DFT results

Calculations on WCsCl<sub>5</sub> (space group #12) with r²SCAN+rVV10 yield a ΔE<sub>f</sub> of -1.46 eV atom⁻¹.

Calculations on YNiAlSi (space group Cmc21) with DFT (r2SCAN) yield a ΔE<sub>f</sub> of -0.72 eV atom⁻¹.